Simulation summary

Compound, Symmetry, Case, Method, Remark, Result
chalcopyrite CdSiAs2, I-42d, "Cd and Si on each other's sites, charge: 0", DFT-r2SCAN, -, formation energy of a pair of neighbouring anti-site defects 1.82 eV
monoclinic aluminium niobate, "C2/m, monoclinic", "native aluminum interstitial, in the growth that favours it most", r2SCAN with HSE06 band edges, -, defect formation enthalpy with the Fermi energy at midgap 0.28 eV
(001) Rh2CrSn surface, "I4/mmm, tetragonal", "terminated by a half layer of CrSn, with 2 Rh beneath", DFT-r2SCAN, -, μ_loc (topmost Cr atoms) 3.56 Bohr magnetons
(011) Cs(NH3)OH surface, "P21/c, monoclinic", "terminated by H (out of NH2O), with NHO (out of NH2O) and CsH beneath, from the bulk band edges", DFT-HSE06, -, electron affinity χ -0.35 eV
CuGe2As3, "Imm2, orthorhombic", -, DFT-r2SCAN, -, formation energy -0.06 eV/atom
(311) LaOS surface, "Cmce, orthorhombic", "O2S-terminated, with La4S2 beneath, from the bulk band edges", DFT-r2SCAN, -, electron affinity χ 2.58 eV
Nb3Sb2Te5, "I-43m, cubic", "oxygen on the tellurium site, site 12d at 0.25 0.5 0", r2SCAN with HSE06 band edges, -, (+/0) thermodynamic transition level above the valence band edge 0.42 eV; donor ionization energy (+/0) 0.83 eV; acceptor ionization energy (0/-) 0.85 eV; (0/-) thermodynamic transition level below the conduction band edge 0.40 eV; (-/2-) thermodynamic transition level above the valence band edge 1.20 eV; (-/2-) thermodynamic transition level below the conduction band edge 0.05 eV
(001) NdOs2Si2 surface, "I4/mmm, tetragonal", "Si-terminated, with 2 Os beneath and, on the other side, Nd-terminated, with Si beneath", DFT-r2SCAN, -, averaged surface energy E_surf 1.63 J/m2; azimuthally averaged mean surface stress (tensile > 0) 0.3 N/m
(102) Hg2CdZnS4 surface, "I-42m, tetragonal", "S-terminated, with Hg2CdZnS2 beneath, from the bulk band edges", DFT-r2SCAN, -, electron affinity χ 5.17 eV
(041) GdReB4 surface, "Pbam, orthorhombic", "terminated by 2 B, with GdReB2 beneath", DFT-r2SCAN, -, surface energy 2.35 J/m2
Ag2BeSnS4, "I-4, tetragonal", "tin on the silver site, site 2c at 0 0.5 0.25", r2SCAN with HSE06 band edges, -, (3+/2+) thermodynamic transition level above the valence band edge 0.20 eV; (3+/2+) thermodynamic transition level below the conduction band edge 1.88 eV; (2+/+) thermodynamic transition level above the valence band edge 0.39 eV; (2+/+) thermodynamic transition level below the conduction band edge 1.68 eV; (+/-) thermodynamic transition level above the valence band edge 1.79 eV; (+/-) thermodynamic transition level below the conduction band edge 0.28 eV
CuMgVO4, "Cmcm, orthorhombic", "praseodymium on the copper site, in the growth that favours it most", r2SCAN with HSE06 band edges, further charges may be stable, formation energy E_f of the defect with charge +2 for a Fermi level at the top of the valence band 1.44 eV; formation energy E_f of the defect with charge +1 for a Fermi level at the top of the valence band 2.67 eV; formation energy E_f of the defect with charge 0 for a Fermi level at the top of the valence band 4.50 eV
Li2SrGeS4, "I-42m, tetragonal", strontium on the lithium site, r2SCAN with HSE06 band edges, -, N_unpaired (q = +1) 0.00; N_unpaired (q = 0) 1; N_unpaired (q = -1) 0.00
SnGeTe2, "R3m, rhombohedral", "holmium on the tin site, in the growth that favours it most", r2SCAN+rVV10 with HSE06 band edges, further charges may be stable, defect formation enthalpy with the Fermi energy at midgap 1.10 eV
CuIn0.5B0.5S2, I-42d, random alloy, DFT-HSE06, -, calculated band gap 2.10 eV
thulium oxyiodide, "P4/nmm, tetragonal", tellurium on the iodine site, r2SCAN+rVV10 with HSE06 band edges, -, N_unpaired (q = +2) 1; N_unpaired (q = +1) 0.00; N_unpaired (q = 0) 1; N_unpaired (q = -1) 0.00